DFT results

| formula | space group | measured | theory | result |
|---|---|---|---|---|
| Pd4VTa | Pmmm | - | r2SCAN | net magnetic moment 0.0 μB per atom |
| Sn2TiKCl8 | P2/m | - | r2SCAN+U+rVV10 | field gradient Vzz (K) -1.68 ×10²¹ V/m²; field gradient's asymmetry (K) 0.33; quadrupole coupling size (K) 2.44 MHz; highest NQR line (K) 1.24 MHz; field gradient Vzz (Ti) 6.94 ×10²¹ V/m²; field gradient's asymmetry (Ti) 0.04 |
| GaNiLa4 | C2/c | - | r2SCAN | width of hyperbolic range 0.00 eV; mean interband ε2 from 800 to 2500 nm 50 |
| Sn2InLiCl6 | R3 | - | r2SCAN+rVV10 | volume 28 Å³ per atom |
| SnAl2Ga2 | P4/mbm | - | r2SCAN | plasma frequency 8.49 eV; rms Fermi velocity 12.0 ×10⁵ m/s; resistivity times mean free path 8.72 ×10⁻¹⁶ Ω m²; lowest plasma frequency 7.77 eV; highest plasma frequency 9.79 eV; resistivity times mean free path along best axis 7.11 ×10⁻¹⁶ Ω m² |
| Sc2CaO4 | Pnma | density = 3.89 g/cm³ | r2SCAN | shear modulus 92.0 GPa; Young's modulus 231 GPa; Poisson ratio 0.26; density 3.92 g/cm³; hydrostatic bulk modulus 156 GPa; universal anisotropy index 0.17 |
| AgYSe2 | P212121 | - | GW (G₀W₀@r2SCAN) | calculated least direct gap 2.36 eV; quasiparticle weight at valence top 0.77; quasiparticle weight at conduction bottom 0.79; calculated band gap with spin-orbit coupling 2.36 eV; calculated least direct gap with spin-orbit coupling 2.36 eV |
| VCaSeO6 | P-31c | - | r2SCAN | hole mass (in the ab plane) 4.3 m_e |
| CrBaIO6 | P312 | - | r2SCAN | electron density of states mass 1.0 m_e; effective density of conduction states at 300 K 2.7e+19 per cm³; distance to the next conduction band of its spin 0.61 eV; hole mass 15 m_e; hole density of states mass 15 m_e; effective density of valence states at 300 K 1.5e+21 per cm³ |
| NiIrGa | C2/m | - | r2SCAN | site moments (Ir) 0.13 μB |
| ordered In1.5Ga0.5O3 | Ia-3 | - | r2SCAN | mean Bader charge (In) 1.95 e; mean Bader charge (Ga) 1.99 e; mean Bader charge (O) -1.31 e |
| Sr4PdO6 | R-3c | - | r2SCAN | r2SCAN gap without the coupling 2.01 eV |
| ZnCa2F6 | P21/c | - | r2SCAN | elastic constant (C11) 80.1 GPa; elastic constant (C12) 46.1 GPa; elastic constant (C13) 7.6 GPa; elastic constant (C22) 96.1 GPa; elastic constant (C23) 33.2 GPa; elastic constant (C33) 48.9 GPa |
| LiBaAgGeS4 | I-4 | - | r2SCAN shifted to the HSE06 gap | refractive index at 589 nm (across c) 2.38; refractive index at 589 nm (along c) 2.29 |
| Sn7AuHf10 | P-31m | - | r2SCAN | reflectance (450 nm) 46 %; reflectance (550 nm) 46 %; reflectance (633 nm) 49 %; reflectance (650 nm) 50 % |
| C7H7N5O2S | P-1 | - | r2SCAN+rVV10 | field gradient Vzz (S) 2.70 ×10²¹ V/m²; field gradient's asymmetry (S) 0.36; quadrupole coupling size (S) 4.53 MHz; highest NQR line (S) 2.32 MHz |
| SnPdNa2F8 | P-1 | - | r2SCAN | nearest neighbours (Sn–F) 1.94 Å; nearest neighbours (Pd–F) 1.95 Å; nearest neighbours (Na–F) 2.25 Å |
| Pt3Bi3O11 | Pn-3 | - | r2SCAN | electrons per atom (filled shells, Bi 6s) 1.8; band centre from the Fermi level (filled shells, Bi 6s) -9.43 eV; electrons per atom (filled shells, Bi 6p) 1.3; band centre from the Fermi level (filled shells, Bi 6p) -4.67 eV; electrons per atom (filled shells, Pt 5d) 7.6; band centre from the Fermi level (filled shells, Pt 5d) -4.42 eV |
| MgNi2Sn | Fm-3m | - | r2SCAN | states at the Fermi level 0.48 per eV per atom |
| ZrSb | P63/mmc | - | r2SCAN+rVV10 | mean Bader charge (Zr) 1.46 e; mean Bader charge (Sb) -1.46 e |
| Mo5Cu4O17 | P-1 | - | r2SCAN shifted to the HSE06 gap | refractive index at 589 nm (at 35° from a) 3.76; refractive index at 589 nm (at 56° from c) 3.89; refractive index at 589 nm (at 20° from b) 4.34 |
| Ti2MnFePt2Ga2 | P-4m2 | - | r2SCAN | colour CIELAB (L*) 76; colour CIELAB (a*) -1; colour CIELAB (b*) 0.00; colour CIELAB (C*) 1 |
| MnCrMo | Imma | - | r2SCAN | volume 13 Å³ per atom |
| HgK2Rb2Sb2 | R-3m | - | r2SCAN+rVV10 | mean electron effective mass 0.27 electron masses |